Calculated properties

Compound; Symmetry; Case; Method; r²SCAN-based G₀W₀ offset of the lowest unoccupied d level above the conduction band edge [eV]
manganese(IV) oxide; I4/m; start: r²SCAN; spin-polarised G0W0 from r2SCAN; 0.00
Li2CrVO4; C2/m; start: r²SCAN; spin-polarised G0W0 from r2SCAN; 0.00
Cr3VO6; R3; start: r²SCAN; spin-polarised G0W0 from r2SCAN; 0.00
Rb2CaFeF6; Immm; start: r²SCAN; spin-polarised G0W0 from r2SCAN; 1.01